crystal; symmetry; method; remark; formation energy referenced to the P2/m phases of K2ScSbTe4 and Rb2ScSbTe4 [meV/atom]
monoclinic RbKScSbTe4; No. 10; SCAN; doubtful: it includes the strain energy of another functional's geometry; 5.985